Computed values

benzene adsorbed on dried amorphous SiO2, with strained, exposed Si and 1.4 free OH per nm², 0.69 intact molecules per nm²
functional: HSE06-D3//r2SCAN+rVV10
remark: the same calculation in r2SCAN+rVV10 missed its lab check; one small patch, and a learned potential made the glass; the surface is metastable, as it has a lower form
adsorption energy (negative if bound): -0.78 eV

bare molybdenum(110), reaction [C5H7O2]* + Ru(EtCp)2 → EtCp* + [C5H7O2]Ru(EtCp)* (Ru(EtCp)2 = bis(ethylcyclopentadienyl)ruthenium) at a full inhibitor layer of acetylacetone (enol) (bound by Hacac → C5H7O2* + ½ H2; 3.3 per nm²), slab cell with a surface area of 1.54 nm²
functional: rev-vdW-DF2//r2SCAN+rVV10
remark: not checked against measurements; from a constrained structure, not a true saddle
transition-state energy (relative to the separated reactants): 4.99 eV
activation barrier (from the adsorbed state): 5.56 eV

the gas-phase ion-pair formation e⁻ + SiMe(NH2)2 → Si(NH2)2⁺ + CH3⁻ + e⁻
functional: B2GP-PLYP-D3(BJ)//ωB97X-D3(BJ)
remark: not checked against measurements
thermochemical threshold energy at 0 K: 9.80 eV

Ge (Fd-3m), intrinsic stacking fault on (111), with 2×10²⁰ free holes per cm³
functional: PBEsol on r2SCAN geometries
remark: not checked against measurements
fault energy: 69.3 mJ/m²

Ti_5 on single-layer WS2, unreacted adsorbed state
functional: r2SCAN+rVV10
remark: this method missed its lab check; rests on an intact structure that is metastable against reacting with the surface
energy of the heaped or upright form less the flat-lying form: -0.05 eV

zincblende Si0.5Ge0.5, complex of boron replacing germanium and antimony replacing silicon, chemically ordered alloy, most stable configuration at every charge state
functional: HSE06
remark: not checked against measurements
change in formation energy at a hydrostatic volume change of -1.5% (charge 0): -72 meV
change in formation energy at a hydrostatic volume change of +1.5% (charge 0): 69 meV
change in formation energy at -2% biaxial strain in the (001) plane in the most favourable orientation (charge 0): -127 meV
change in formation energy at +2% biaxial strain in the (001) plane in the most favourable orientation (charge 0): 116 meV
change in formation energy at -1% strain under uniaxial stress along [110] in the most favourable orientation (charge 0): -36 meV
change in formation energy at +1% strain under uniaxial stress along [110] in the most favourable orientation (charge 0): 23 meV

4H-SiC (P63mc), interstitial Fe, 4H polytype, neutral, 2 unpaired electrons, 1e20 defects/cm³, averaged over directions
functional: r2SCAN + T-matrix and Boltzmann transport
remark: this method missed its lab check; leaves out scattering by the defect's spin or reorientation; rough, as an atom is too loosely held to be harmonic
lattice thermal conductivity at 300 K (with only the defect's force-constant change, as if it had no mass): 172 W/(m K)

the aqueous oxidation of the Ge-H bond of GeH(GeH3)(OH)-H (a cluster model of germanium) by HO2⁻, 3 further explicit waters, etchant at 1 mol/L, multistep oxidation
functional: ωB97M-V/C-PCM//B3LYP-D4
remark: this method missed its lab check; no saddle was found, so a constrained structure stands in for it
Gibbs energy of the first transition state relative to the separated reactants (Ge-O forms, 25 °C): 30.5 kJ/mol

3C-GaP, gallium vacancy, charge -2, spin 1/2, about C3v symmetry, nucleus: P with 3 Ga at 2.35 to 2.36 Å, with the most spin
functional: PBEsol on HSE06 geometries
net spin on the atom (in its Voronoi cell): 0.456 electrons

bilayer α-In2Se3 with oppositely polarized layers (tetrahedral sides outward) sliding from AbBcA BaCcB into AbBcA CbAaC registry, in-plane lattice strained -1% along both axes, site letters run upward, cations lowercase and anions uppercase
functional: optB86b-vdW
remark: the same calculation in r2SCAN+rVV10 missed its lab check; a layer's own planes slip at some shifts, so it may keep its form only by symmetry; sensitive to the choice of valence shells
width of a shear domain wall (Frenkel-Kontorova model): 3.26 nm

five-coordinate site of α-AlF3(01-12), ligand transfer F* + BCl3 → Cl* + BFCl2, which hands Cl to a top Al atom (originally bonded to 5 F), A = 1.92 nm² per surface cell
functional: HSE06-D3(BJ)//r2SCAN+rVV10
remark: r2SCAN+rVV10 missed its lab check on barriers; a lower path may exist; the ligand ends on another atom; the saddle may be that of another motion
overall barrier (largest rise from any state to a later one, desorption included): 0.69 eV

Ti substituting for Ru at the metastable form of the coincidence interface of RuAl(110) with O-terminated α-quartz SiO2(0001), 1.26 nm² of interface per solute atom, surface cell ratio 10:6, relative rotation 0°, residual SiO2 strain 1.1% / -1%
functional: PBEsol
remark: not checked against measurements; an idealized interface, with no sites tried inside the SiO2; the partner has distorted; the clean interface may be only metastable; the interface was relaxed in a higher electronic state
segregation energy from a substitutional site in bulk RuAl (negative if bound) (most stable site): -3.60 eV

gaseous SiCl3Br, name: bromotrichlorosilane
functional: ωB97X-D3(BJ)
Hirshfeld charge on the Si atom: 0.32 e
Hirshfeld charge on each Cl atom: -0.09 e
Hirshfeld charge on the Br atom: -0.06 e

a-MoO3 with 4.1 OH/nm² (Mo native oxide model), reaction O-H* + HfCpCl3 → O-HfCl3* + CpH (HfCpCl3 = trichloro(cyclopentadienyl)hafnium), in-plane cell area 1.46 nm², pressure of the gas 10 Pa
functional: transition-state theory on optB88-vdW//r2SCAN+rVV10
remark: r2SCAN+rVV10 missed its lab check on sticking probabilities; one patch of a glass that a learned potential made; with estimated vibrations
log10 of the rate constant of the reaction from the adsorbed state in s⁻¹ (250 °C): -0.8

reaction Ir(MeCp)(chd)* → Ir(cyclo[CH2CHCHCHCHCH])(MeCp)* + H* on Ir(211), chd: 1,3-cyclohexadiene
functional: harmonic transition-state theory on optB88-vdW//rev-vdW-DF2
remark: the same calculation in rev-vdW-DF2 missed its lab check on barriers; a pose with a barely broken bond is lower; DFT didn't follow the whole path
log10 of the backward rate constant in s⁻¹ (300 °C, per site at unit coverages): -7.4

wurtzite AlN co-doped with Zn (4.17% of cation sites) and Ge (4.17% of cation sites), zero external stress, random alloy modelled by one Al44Zn2Ge2N48 SQS
functional: HSE06
remark: the same calculation in r2SCAN+rVV10 missed its lab check
optical permittivity perpendicular to c: 4.22
optical permittivity along c: 4.40

bixbyite In2O3 (Ia-3), interstitial Ni
functional: r2SCAN
distance from the Ni atom to its nearest neighbour, O (charge +4): 1.93 Å
distance from the Ni atom to its nearest neighbour, O (charge +3): 1.93 Å
distance from the Ni atom to its nearest neighbour, O (charge +2): 2.08 Å

gaseous SiF3N(CH3)2, 10 Pa in a N2 background of 100 Pa
functional: unimolecular rate theory on r2SCAN-D4//PBE0-D3(BJ)
remark: the same calculation in ωB97M-V missed its lab check on main-group rates
log10 of an upper bound on the total one-step unimolecular decomposition rate in s⁻¹ (100 °C): -27.4
log10 of an upper bound on the total one-step unimolecular decomposition rate in s⁻¹ (200 °C): -17.5
log10 of an upper bound on the total one-step unimolecular decomposition rate in s⁻¹ (300 °C): -11.0
log10 of an upper bound on the total one-step unimolecular decomposition rate in s⁻¹ (400 °C): -6.5
temperature at which an upper bound on the total one-step unimolecular decomposition rate reaches 0.01 s⁻¹: 540 °C

free-standing HfO2 slab (parent phase: tetragonal P42/nmc, orientation: (001), cation layers: 4), indices based on a 3.6 × 3.6 × 5.2 Å unit cell, bare surfaces
functional: r2SCAN+rVV10
remark: not checked against measurements; it may have no barrier to the lower form; only metastable
spacing between cation layers 1 and 2 (counted from the surface, mean of both faces): 2.628 Å
spacing between cation layers 2 and 3 (counted from the surface, mean of both faces): 2.618 Å

gas-phase reaction Zr(NMe2)4(thf) → Zr(NMe2)4 + THF, thf: tetrahydrofuran
functional: PBE0-D3(BJ)
Zr-O distance to the leaving ligand in the reactant: 2.491 Å
total Wiberg-Mayer bond order to the leaving ligand: 0.18
relaxed force constant of the bond that breaks: 40 N/m
Bader charge on the leaving ligand in the reactant: 0.01 e
electronic dissociation energy to unrelaxed fragments: 81 kJ/mol

a-InGaZnO (In:Ga:Zn = 2:3:1), Ga atom (bonded to 4 O at 1.82 to 1.88 Å) (the higher in coupling of 2 such), pristine structure from quench run 1
functional: HSE06 on r2SCAN geometries
remark: such values missed their lab check; a learned potential made the glass; the sign means little, as η is near 1
quadrupole coupling C_Q of ⁷¹Ga: 15.4 MHz

interstitial H near the interface of amorphous HfO2 on amorphous Al2O3, 4.5 Å into the amorphous HfO2 from interface 2, bonded to 1 O at charge +1, bonded to 2 Hf at charge -1
functional: HSE06
remark: one site in one model
net spin moment (charge state -1): 0.00 μB
length of the H atom's shortest bond, to Hf (charge state -1): 1.978 Å
intrinsic atomic orbital (IAO) charge of the H atom (charge state -1): -0.31 e

a-InGaZnO (In:Ga:Zn = 1:3:6), O atom (bonded to 2 Ga and 1 Zn at 1.82 to 2.06 Å), pristine structure from quench run 3
functional: LAK on r2SCAN geometries
remark: such values missed their lab check; a learned potential made the glass
quadrupole coupling C_Q of ¹⁷O: 4.26 MHz

Al(N(CH3)2)I2 adsorbed on Al-terminated θ-CuAl2(001)
functional: rev-vdW-DF2
zero-point energy change on adsorption: 0.03 eV
work function change on adsorption (one adsorbate per 1.46 nm²): 0.10 eV
highest harmonic wavenumber of the adsorbate: 3024 cm-1